Q: What does PW91 give for a strontium atom occupying a barium lattice site in KBa2AsBr2 in Amm2, #38 (1/8 substitution) (remark: doubtful: it includes the strain energy of another functional's geometry)?
A: The ΔE_sub is 0.1 eV.

Q: What does SevenNet-l3i5+D3(BJ) (machine-learned potential) give for BaSrTiSnO6 in I-4, #82 (remark: doubtful: the cell and its end members may not have kept one structure)?
A: The energy of mixing ΔE_mix (reference states: Sr2TiSnO6 and Ba2TiSnO6, both in space group I4/m) is 11.00 meV atom⁻¹.

Q: What does PBEsol give for a nitrogen atom occupying an oxygen lattice site in rutile titanium(IV) oxide (-1.2% (001) epitaxial strain, dopant fraction 1/16)?
A: The net spin magnetization integrated over the cell is 1 Bohr magnetons.

Task: estimate the HSE06@PBE result for CdZn2S2Se(100) in Imm2, #44 (film thickness 7.9 Å).
Answer: calculated band gap 2.9 eV

Task: estimate the PET-MAD-S 1.6 (machine-learned potential) result for ordered Cd0.6Hg0.2Mg0.1Zn0.1Te in Pm, #6.
Answer: E_f -0.6 eV per atom

Task: estimate the HSE06 result for ordered Mg0.75Cd0.125Zn0.125O in P4/mmm, #123.
Answer: calculated maximum gap around the Fermi energy 2.947 eV and calculated occupied-unoccupied gap 2.947 eV

Q: What does PBEsol give for RuPd2NiGe2(100) in P4/nmm, #129 (film thickness 7.3 Å)?
A: The work function Φ is 4.7 eV.

Task: estimate the PBE result for Hf3Sb2S3(10-10) in P-62m, #189 (film thickness 18.8 Å).
Answer: work function Φ 4.3 eV